Q: What does DFT-PBEsol give for the band of the Si-Si stretch of SiH3 bonded to Si (mixed with the motion of the slab's own bonds; one mode per cell) at the reacting site after the step Si2H6(g) → SiH3* + SiH3* (at neighbouring atoms of two dimers in one row (bare Si and bare Ge)) on H/Si(001)-(2×1) (fully covered apart from the reacting sites) (2.4 nm² surface cell) (remark: not checked against measurements; the product may have lower forms; less sure, as it couples to atoms that were held)?
A: The infrared intensity (per cell, field normal to the surface) is 0.2 km/mol.

Q: What does DFT-PBEsol give for the band of the Si-O stretch of OH bonded to Ru and Si (mixed with the motion of the slab's own bonds; bend of CH bonded to two C and Ru; one mode per cell) at the reacting site after the step O-H* + Ru(EtCp)(dmpd) → O-Ru(EtCp)* + Hdmpd (dmpd = 2,4-dimethylpentadienyl) on hydroxylated (101) face of α-cristobalite SiO<sub>2</sub> with 4.9 OH nm⁻² present as single silanols (1.6 nm² surface cell) (remark: not checked against measurements; the product may have lower forms; rough, from few k-points)?
A: The infrared intensity (per cell, summed over both in-plane directions) is 98 km/mol.